Computed values

We ran r2SCAN on Ag2Zn7Ga2 [C2/m] and found that its average Bader charge of Ag is -0.36 e, its average Bader charge of Zn is 0.12 e and its average Bader charge of Ga is -0.08 e.
We ran r2SCAN on HfTiAs [Pnma] and found that its average Bader charge of Hf is 1.13 e, its average Bader charge of Ti is 0.82 e and its average Bader charge of As is -1.95 e.
We ran r2SCAN+U+rVV10 on Rb3Cu2Cl7 [Ccce] and found that its average Bader charge of Rb is 0.87 e, its average Bader charge of Cu is 0.99 e and its average Bader charge of Cl is -0.66 e.
When Cu3TiTe2S2 [Cmm2] is calculated with r2SCAN, the average Bader charge of Cu is 0.34 e, the average Bader charge of Ti is 1.56 e, the average Bader charge of Te is -0.40 e and the average Bader charge of S is -0.88 e.
When RaSr3Pb2 [Pmc21] is calculated with r2SCAN, the average Bader charge of Ra is 1.12 e, the average Bader charge of Sr is 1.27 e and the average Bader charge of Pb is -2.46 e.
When Cd2P2Se6 (cadmium phosphorus triselenide) [C2/m] is calculated with r2SCAN+rVV10, the average Bader charge of Cd is 0.86 e, the average Bader charge of P is 0.42 e and the average Bader charge of Se is -0.43 e.
We ran r2SCAN on InTiSbO6 [P-31c] and found that its average Bader charge of In is 2.07 e, its average Bader charge of Ti is 2.36 e, its average Bader charge of Sb is 3.08 e and its average Bader charge of O is -1.25 e.
When RbKPdH2 [I4mm] is calculated with r2SCAN, the average Bader charge of Rb is 0.75 e, the average Bader charge of K is 0.78 e, the average Bader charge of Pd is -0.53 e and the average Bader charge of H is -0.50 e.
When Sr2CoO4 [Pmmn] is calculated with r2SCAN+U, the average Bader charge of Sr is 1.60 e, the average Bader charge of Co is 1.74 e and the average Bader charge of O is -1.23 e.
We ran r2SCAN+rVV10 on SnS2 [P63/mmc] and found that its average Bader charge of Sn is 1.70 e and its average Bader charge of S is -0.85 e.
When SrCu5Ga2 [Immm] is calculated with r2SCAN, the average Bader charge of Sr is 1.35 e, the average Bader charge of Cu is -0.23 e and the average Bader charge of Ga is -0.09 e.
When Fe3(SO4)4·2H2O [P21/c] is calculated with r2SCAN+U, the average Bader charge of Fe is 1.93 e, the average Bader charge of H is 0.64 e, the average Bader charge of S is 4.13 e and the average Bader charge of O is -1.38 e.
We ran r2SCAN on K3Ca(PO4)2 [C2/m] and found that its average Bader charge of K is 0.87 e, its average Bader charge of Ca is 1.65 e, its average Bader charge of P is 3.86 e and its average Bader charge of O is -1.50 e.
When Sr2CuAsN [P21/m] is calculated with r2SCAN, the average Bader charge of Sr is 1.43 e, the average Bader charge of Cu is 0.09 e, the average Bader charge of As is -1.25 e and the average Bader charge of N is -1.70 e.
When ordered Hf0.5Zr0.5Zn [P4/mmm] is calculated with r2SCAN, the average Bader charge of Hf is 1.08 e, the average Bader charge of Zr is 1.08 e and the average Bader charge of Zn is -1.08 e.
We ran r2SCAN+rVV10 on Sr2Sc3Bi4 [P21/c] and found that its average Bader charge of Sr is 1.33 e, its average Bader charge of Sc is 1.45 e and its average Bader charge of Bi is -1.76 e.
When Sr4MgNb3O12 [Im-3m] is calculated with r2SCAN, the average Bader charge of Sr is 1.64 e, the average Bader charge of Mg is 1.76 e, the average Bader charge of Nb is 2.73 e and the average Bader charge of O is -1.38 e.
When C8H8Cl2N2 [P21/c] is calculated with r2SCAN+rVV10, the average Bader charge of C is 0.26 e, the average Bader charge of H is 0.21 e, the average Bader charge of N is -1.35 e and the average Bader charge of Cl is -0.51 e.
We ran r2SCAN+rVV10 on C4H6CuN3 [I-42d] and found that its average Bader charge of Cu is 0.66 e, its average Bader charge of C is 0.52 e, its average Bader charge of N is -1.00 e and its average Bader charge of H is 0.04 e.
We ran r2SCAN on Ta6WRu5 [Immm] and found that its average Bader charge of Ta is 1.13 e, its average Bader charge of W is -0.83 e and its average Bader charge of Ru is -1.19 e.
When Pd5In2Sn [I4/mmm] is calculated with r2SCAN, the average Bader charge of Pd is -0.41 e, the average Bader charge of In is 0.70 e and the average Bader charge of Sn is 0.66 e.
When Na3CeY2O6 [C2/m] is calculated with r2SCAN+U, the average Bader charge of Na is 0.86 e, the average Bader charge of Ce is 2.00 e, the average Bader charge of Y is 2.15 e and the average Bader charge of O is -1.48 e.
We ran r2SCAN+rVV10 on CsRbTlBi [Imm2] and found that its average Bader charge of Cs is 0.66 e, its average Bader charge of Rb is 0.72 e, its average Bader charge of Tl is -0.28 e and its average Bader charge of Bi is -1.09 e.
We ran r2SCAN on Sc5Zr5As6 [Amm2] and found that its average Bader charge of Sc is 1.40 e, its average Bader charge of Zr is 0.94 e and its average Bader charge of As is -1.95 e.
When LaYO2Br2 [P4mm] is calculated with r2SCAN+rVV10, the average Bader charge of La is 2.08 e, the average Bader charge of Y is 2.21 e, the average Bader charge of O is -1.38 e and the average Bader charge of Br is -0.76 e.
When CrOSe [C2/m] is calculated with r2SCAN, the average Bader charge of Cr is 1.62 e, the average Bader charge of O is -1.25 e and the average Bader charge of Se is -0.37 e.
When LaAsO4 (lanthanum orthoarsenate) [I41/amd] is calculated with r2SCAN, the average Bader charge of La is 2.29 e, the average Bader charge of As is 2.83 e and the average Bader charge of O is -1.28 e.
When Sr4Rh2Ga3 [C2/m] is calculated with r2SCAN, the average Bader charge of Sr is 1.18 e, the average Bader charge of Rh is -1.33 e and the average Bader charge of Ga is -0.68 e.
When Ta3Mn2Ru [P4/mmm] is calculated with r2SCAN, the average Bader charge of Ta is 0.88 e, the average Bader charge of Mn is -0.68 e and the average Bader charge of Ru is -1.27 e.
When Ca2Pd2Cu4P5 [I4/mmm] is calculated with r2SCAN, the average Bader charge of Ca is 1.41 e, the average Bader charge of Pd is -0.23 e, the average Bader charge of Cu is 0.25 e and the average Bader charge of P is -0.67 e.
When Sr3Pd4Si2 [C2/m] is calculated with r2SCAN, the average Bader charge of Sr is 1.38 e, the average Bader charge of Pd is -1.08 e and the average Bader charge of Si is 0.09 e.
We ran r2SCAN+rVV10 on C8H7CuO2S [Pc] and found that its average Bader charge of Cu is 0.49 e, its average Bader charge of H is 0.07 e, its average Bader charge of C is 0.23 e, its average Bader charge of O is -1.19 e and its average Bader charge of S is -0.42 e.